Mo(110) with half a monolayer of O adsorbed at three-fold hollows in a (2×1) pattern, surface Mo atom (bonded to O and 10 Mo, and to O and C of the adsorbate; 1.1 Å below the adsorbate-free surface's top heavy atom) beside reacted tricarbonyl(1,3-cyclohexadiene)ruthenium (split into C8H8O2Ru (on Mo and O) and CO (on Mo)), at a coverage of 0.89/nm²
functional: r2SCAN+rVV10
remark: other products may be lower
internuclear distance of the molybdenum-oxygen bond: 2.06 Å
min. Mo-Mo bond distance: 2.62 Å
length of the longest molybdenum–molybdenum bond: 3.20 Å
bond length between surface Mo and adsorbate O: 2.36 Å
bond length between surface Mo and adsorbate C: 2.52 Å